Computed values

| Compound | Space group | System | Functional | Atomic volume [Å3/atom] |
|---|---|---|---|---|
| indium gallium aluminum nitride In<sub>2</sub>GaAl<sub>3</sub>N<sub>6</sub> | P31m, #157 | - | MACE-MPA-0+D3(BJ) (machine-learned potential) | 12.2 |
| ZrWN2 | Pmm2 | - | LDA | 10.7 |
| silver indium niobium oxide AgInNb<sub>2</sub>O<sub>7</sub> | I-4m2, #119 | at 2.5 GPa | LDA | 13.2 |
| As<sub>2</sub>Ga<sub>3</sub>P | Imm2, #44 | - | PBE | 23.0 |